Computed values

crystal; case; method; remark; Hf 4f binding energy shift with respect to the same atom without the defect [eV]; initial-state term of ΔE_B(Hf 4f) relative to the same atom in the defect-free model [eV]; final-state (screening) contribution to the Hf 4f binding energy shift relative to the same atom in the defect-free structure [eV]
amorphous HfO₂ film on amorphous SiO₂; "Hf atom (bonded to 8 O at 2.03 to 2.80 Å; bonded to the added O; 2.1 Å into the amorphous HfO2 from the interface) at interstitial O (charge -2; 2.8 Å into the amorphous HfO2 from the interface) in a stack"; PBEsol ΔSCF on HSE06 geometries; "atoms' shifts narrowly missed their lab check; one small model of the interface; includes a wider rearrangement of the stack; atoms move off their sites; the frozen core made Hf's shifts 21% too large in test molecules"; -0.78; -0.83; 0.05